Computed values

Within PW91, orthorhombic BaPbRu₂O₆ [Imm2, no. 44] is found to have a density of electronic states g(E) within roughly 0.2 eV on either side of the Fermi level of 0.462 states/eV per atom, a spin polarisation near the Fermi level of -9.13 % and a maximum site-projected spin moment of 1.150 Bohr magnetons.

Within PBE, Ti8Si5Ge3 [Cm] (at 4 GPa) is found to have a density of electronic states g(E) within roughly 0.4 eV on either side of the Fermi level of 0.571 states/eV per atom.

tetragonal Ba₂CaTi₃O₉ [P4/mmm, no. 123] was studied in rigid-ion Morse (force field) (remark: without LO-TO splitting), where its highest optical phonon frequency at Γ equals 770 1/cm.

h-ScN was studied in SCAN, where its computed lowest direct band-gap energy E_dir equals 1.583 eV. Measurements on ScN (rock-salt, Fm-3m) find a smallest direct gap of 2.1 eV.

Within CHGNet 0.3.0 (machine-learned potential), TiMoN2 [P-6m2] (+2% biaxial strain in the (0001) plane) is found to have a strain energy per atom of 9.634 meV/atom and a mean in-plane normal stress in the tension-positive convention of 7.341 GPa.

Within rSCAN, hexagonal TaNbP₂ [P-6, no. 174] is found to have a computed electronic band gap of 0.00 eV.

Within PET-OMat-S (machine-learned potential), trigonal NaGe₂ [P-3m1, no. 164] is found to have a VRH shear modulus G of 12.12 GPa, a Young's modulus E in the Hill approximation of 31.91 GPa, an elastic stiffness constant C11 of 76.36 GPa, an elastic stiffness constant C12 of 32.94 GPa, an elastic stiffness constant C13 of 14.08 GPa and an elastic stiffness constant C33 of 27.66 GPa.

monoclinic HfTiSi₂ [P2₁/m, no. 11] was studied in SevenNet-l3i5 (machine-learned potential), where its ΔH_f equals -0.79 eV atom⁻¹.

Within PET-MAD-S 1.6+D3(BJ) (machine-learned potential), rhombohedral Sb₂Se₂Te [R3m, no. 160] (+3% (0001) biaxial strain) (remark: without LO-TO splitting) is found to have a highest optical phonon frequency at Γ of 183 1/cm.

orthorhombic CoCuAl [Imma, no. 74] was studied in PET-OMat-S (machine-learned potential), where its volume equals 12.6 A^3/atom.

orthorhombic NaCaVO₄ [Cmcm, no. 63] was studied in PBE+U, where its net spin moment equals 0.00 Bohr magnetons per atom.

Within PBE, L11 NiCu (at p = 3 GPa) (remark: doubtful) is found to have a net spin moment of 0.07 Bohr magnetons per atom.

Within PBE, orthorhombic CaVO₂Se [Amm2, no. 38] is found to have a density of electronic states g(E) within roughly 0.2 eV on either side of the Fermi level of 0.294 states/eV per atom, a spin polarisation near the Fermi level of 86.43 % and a maximum site-projected spin moment of 0.952 Bohr magnetons.

Within PBEsol, trigonal Co₃Cu₂ [P3m1, no. 156] (+1% (0001) biaxial strain) is found to have a net spin moment of 0.96 Bohr magnetons per atom.

B2 HfPt was studied in r2SCAN, where its density of electronic states g(E) within roughly 0.2 eV on either side of the Fermi level equals 0.729 states/eV per atom, its average Fermi velocity equals 6.589 10⁵ m/s, its VRH shear modulus G equals 36.30 GPa, its Young's modulus E in the Hill approximation equals 102.6 GPa, its elastic stiffness constant C11 equals 227.3 GPa and its elastic stiffness constant C12 equals 180.9 GPa.

rocksalt ScAs was studied in SevenNet-0 (machine-learned potential) (remark: without LO-TO splitting), where its highest optical phonon frequency at Γ equals 154 1/cm.

A sheet of Re2SSe3 was studied in PBE, where its density of electronic states g(E) within roughly 0.2 eV on either side of the Fermi level equals 0.234 states/eV per atom.

Within GW (G0W0 from PBE), ScGa2AlN4 [P3m1] (+3.6% biaxial strain in the (0001) plane) is found to have a computed lowest direct band-gap energy E_dir of 2.870 eV.

Zr3TiSnAl3 [Pm] was studied in PBE, where its volume equals 19.4 A^3/atom.

trigonal Cr₂SeTe [P-3m1, no. 164] was studied in PW91, where its density of electronic states g(E) within roughly 0.2 eV on either side of the Fermi level equals 0.404 states/eV per atom, its spin polarisation near the Fermi level equals 93.00 % and its maximum site-projected spin moment equals 4.105 Bohr magnetons.

Within PBE+D3(BJ), rhombohedral InSbSe₂Te [R3m, no. 160] is found to have an electron effective mass of 0.19 m_0.

tetragonal HfGeSi₂O₈ [I-4m2, no. 119] (biaxially strained by +1.6% in the (001) plane, cell otherwise fixed) was studied in PBE0@PBE, where its computed electronic band gap equals 3.31 eV.

Within TPSS, trigonal SnCd₂SeTe₂ [P-3m1, no. 164] (remark: doubtful: it includes the strain energy of another functional's geometry) is found to have a ΔH_f of -0.36 eV atom⁻¹.

Rh2O3 [R-3c] was studied in PBE, where its volume equals 10.9 A^3/atom.